{"compound": "NaCl-type RbBr", "method": "HSEsol", "E_f [eV atom⁻¹]": -1.9, "lab value": "formation enthalpy = -394.6 kJ/mol (cubic, 298 K)"}
{"compound": "Pb2MnSiO6", "space_group": "C2/c", "method": "a learned potential, which relaxed it where DFT didn't", "V (MLIP-relaxed) [Å3/atom]": 13.07, "ML-potential formation energy at its own relaxed geometry [eV atom⁻¹]": -1.990, "energy relative to competing phases after MLIP-only relaxation [meV/atom]": 20}